Simulation summary

Formula	Space group	Method	Mean atomic volume [Å3/atom]
Co6RhPt	Pmma, orthorhombic	r2SCAN	11.8